{"formula": "initially bare Mo(100), then modified (added Cl: 5.1 per nm²)", "case": "recoil ejection of MoCl from the surface, kick along the outward normal to the group MoCl as a whole with ligands that it shared with its neighbours, which has 9 Mo-Mo and 1 Cl-Mo bonds to the surface and whose Mo lies 2.12 Å below the highest atom, 0.79 nm² cell at 0 K", "xc": "r²SCAN", "mean molybdenum-molybdenum bond length to the surface before the kick [Å]": 2.96, "Cl–Mo bond length to the surface before the recoil [Å]": 2.49, "initial Mo-Cl bond length within the group [Å]": 2.49, "initial net Bader charge of the group [e]": -0.35, "initial Bader charge of the Mo recoil atom [e]": 0.24, "average QTAIM charge of the Mo atoms directly bonded to it before the impulse [e]": 0.12}